Within DFT-r2SCAN, P on O's site in MgO [Fm-3m] (net spin 0 μB at charge +3 and 1 μB at charge +2) (remark: it has rearranged away from the named sites; a lower electronic state was found; one charge is never the lowest (negative U); such energies were too low in their lab check) is found to have a vertical emission energy if radiative (electron capture at charge +3) of 1.21 eV and a vertical photoionization energy (hole release from charge +3) of 4.49 eV.